When BeGeN2 (space group Pmc2_1) is calculated with an optimally tuned hybrid (PBE-based), the tuned short-range exact-exchange mixing parameter is 25.1 % and the spread of the Wannier function used for tuning is 1.28 Å².